Compound  Method  Hirshfeld charge at the Rh center of the product [e]
gas-phase oxidative addition Rh(MeCp) + HBr → RhH(MeCp)Br  ωB97X-D3(BJ)  0.28
formation of RhH(CH3O)Cl(PF3) from RhCl(PF3) and CH3OH by gas-phase oxidative addition  ωB97X-D3(BJ)  0.39